First-principles data

r2SCAN+rVV10 predicts that ordered Mg0.5Cd0.5Te (I-42d) (evaluated at temperature T = 300 K) has a κL along a of 4.5 W/(m·K), a LTC along the b-axis of 4.5 W/(m·K) and a κph ∥ c of 4.5 W/(m·K). r2SCAN+U gives Ni2MnTi3(PO4)6 (R3) (evaluated at temperature T = 600 K) a κL along a of 1.7 W/(m·K), a LTC along the b-axis of 1.7 W/(m·K) and a κph ∥ c of 1.6 W/(m·K). r2SCAN meta-GGA predicts that AmAsO4 (I41/a) (at 300 K) has a phononic part of the thermal conductivity of 6.9 W/(m·K), an isotopically pure κph of 6.9 W/(m·K), a polycrystalline lattice thermal conductivity (100 nm grain size) of 4.0 W/(m·K), a lattice thermal diffusivity (D_lat) of 2.8 mm²/s, a ρc_v of 2.47 MJ/(m³ K) and a specific-heat-weighted anharmonic phonon linewidth in percent of frequency of 1.3. r2SCAN+rVV10 gives KGe3As3 (Pnma) (evaluated at temperature T = 300 K) a κL along a of 1.3 W/(m·K), a LTC along the b-axis of 5.5 W/(m·K) and a κph ∥ c of 0.42 W/(m·K). r2SCAN+rVV10 gives TeO3 (C2/m) (evaluated at temperature T = 600 K) a κL along a of 24 W/(m·K), a LTC along the b-axis of 24 W/(m·K) and a κph ∥ c of 4.5 W/(m·K). r2SCAN meta-GGA predicts that Sm3NiGaS7 (P6_3) (evaluated at temperature T = 300 K) has a phononic part of the thermal conductivity of 1.7 W/(m·K), an isotopically pure κph of 1.7 W/(m·K), a polycrystalline lattice thermal conductivity (100 nm grain size) of 1.2 W/(m·K), a lattice thermal diffusivity (D_lat) of 0.95 mm²/s, a ρc_v of 1.79 MJ/(m³ K) and a specific-heat-weighted anharmonic phonon linewidth in percent of frequency of 2.0. r2SCAN meta-GGA gives SrTi4(PO4)6 (R-3) (at 300 K) a κL along a of 1.4 W/(m·K), a LTC along the b-axis of 1.4 W/(m·K) and a κph ∥ c of 1.5 W/(m·K). r2SCAN meta-GGA predicts that Ba2ZnGe2O7 (P-421m) (at 300 K) has a phononic part of the thermal conductivity of 2.3 W/(m·K), an isotopically pure κph of 2.3 W/(m·K), a polycrystalline lattice thermal conductivity (100 nm grain size) of 1.6 W/(m·K), a lattice thermal diffusivity (D_lat) of 1.1 mm²/s, a ρc_v of 2.00 MJ/(m³ K) and a specific-heat-weighted anharmonic phonon linewidth in percent of frequency of 3.1.